With PBEsol, we obtain for a neutral Ta-on-Al antisite (site 1 of 6) in Ti2TaNbAl12 (Pmmm) (32-atom cell, from the pure elements) a defect formation energy of 0.9 eV.